Calculated properties

compound	space group	system	functional	remark	result
hcp Ru	No. 194	Sn$_{\mathrm{Ru}}$–v$_{\mathrm{Ru}}$ pair, in the lowest form on its migration path	DFT (PBEsol)	a rival form or path lies close; this method missed its lab check	lowest principal value of the elastic dipole (positive if it expands the crystal) 1.5 eV; middle principal value of the elastic dipole (positive if it expands the crystal) 1.7 eV; highest principal value of the elastic dipole (positive if it expands the crystal) 7.4 eV
amorphous In-Ga-Zn oxide (In:Ga:Zn = 1:2:1)	-	O atom (bonded to 2 Ga and 1 Zn; to 1 In, 2 Ga and 1 Zn without the defect; 3.71 Å from the defect) at interstitial H (charge -1; as a hydroxyl; nearest metals Ga at 2.3 Å, Zn at 2.3 Å, In at 2.6 Å, Ga at 2.8 Å and Ga at 3.0 Å)	LAK on r²SCAN geometries	such values missed their lab check; a learned potential made the glass; it may ionize in a larger cell; metals trap two of the electrons, and in HSE06 such forms are almost never as stable as charge +1	quadrupole coupling C_Q of ¹⁷O -3.72 MHz
Ag at the Σ9 symmetric tilt boundary with GB plane (114) and tilt axis [1$\bar{1}$0] in bcc Mo	-	substituting for Mo 1.9 Å from the boundary plane, one solute atom per 0.84 nm²	DFT (r2SCAN)	this method missed its lab check	segregation energy from a substitutional site in bulk Mo (negative if bound) -0.63 eV
encounter complex of AlF3 and (CH3)2NNH2 in the gas-phase protolysis yielding Al(CH3N(CH3)NH)F2 and HF	-	multiplicity = 1	PW6B95-D3(BJ)//ωB97X-D3(BJ)	not checked against measurements	enthalpy at 298 K relative to the separated reactants -182.2 kJ/mol